Calculated properties

| Compound | Space group | Theory | Electron band mass [mₑ] |
|---|---|---|---|
| Ag$_{3}$AuSe$_{2}$ | R-3c, rhombohedral | MS-B86bl | 0.19 |
| LiAlSnPbO$_{6}$ | R3, rhombohedral | GGA-PBEsol | 0.30 |